First-principles data

At the DFT-r2SCAN level, an O atom (bonded to 1 In, 1 Ga and 2 Zn; to 2 In and 2 Zn without the defect; 2.44 Å from the defect) at an O vacancy holding two H (charge +2; as one H on metal and a hydroxyl; the missing O was bonded to 2 Ga and 1 Zn; nearest metals Ga at 1.9 Å, Ga at 1.9 Å, Zn at 2.6 Å, In at 3.6 Å and Ga at 3.8 Å) in amorphous InGaZnO4 of low density (5.24 g/cm³) (remark: not checked against measurements; a learned potential made the glass; without the cell's charged background, about 0.2 eV higher per unit of positive charge; with the core hole its sign may differ) shows an initial-state O 1s core-level binding energy shift relative to the O average in the defect-free film of 0.23 eV and an initial-state contribution to the O 1s binding energy shift, referenced to the same atom with no defect present of 0.60 eV.